freestanding HfO$_{2}$ membrane with ($\bar{1}$11) faces and 5 cation layers, derived from the monoclinic P21/c polymorph, 6 H$_{2}$O adsorbed on each surface per 44 Å² cell
functional: r²SCAN on r²SCAN+rVV10 geometries
remark: the same calculation in r2SCAN+rVV10 missed its lab check
surface formation energy (mean of both faces, relative to the crystal and free H2O at 0 K): -0.89 J m⁻²
adsorption energy per H$_{2}$O relative to the bare film (negative if favorable): -0.977 eV

free-standing (101) slab of polar orthorhombic (Pca21) Hf$_{0.5}$Zr$_{0.5}$O$_{2}$ with 8 cation layers, adsorbed NH$_{2}$⁻/H⁺ pairs at 1 per 37 Å² (anion on the positive face, cation on the negative), alternately stacked Hf and Zr planes, polar direction parallel to c
functional: LDA on r²SCAN+rVV10 geometries
remark: not checked against measurements
surface formation energy (mean of both faces, relative to the crystal and free NH3 at 0 K): 1.49 J m⁻²
ΔE vs. bulk m-phase (P21/c) and free NH$_{3}$ at 0 K: 469.7 meV per cation
E(parent bulk) − E(monoclinic P21/c bulk): 43.3 meV per cation
total-energy change per pair of compensating surface charges, relative to the bare film, with NH$_{3}$ consumed (negative if favored): -2.622 eV

freestanding ZrO$_{2}$ membrane with (011) faces and 8 cation layers, derived from the monoclinic P21/c polymorph, pristine surface, (1×2) cell
functional: LDA on r²SCAN+rVV10 geometries
remark: not checked against measurements
surface formation energy (mean of both faces): 1.69 J m⁻²
excess energy over the monoclinic bulk crystal (space group P21/c): 500.3 meV per cation
magnitude of the vacuum-level step across the film: 0.00 eV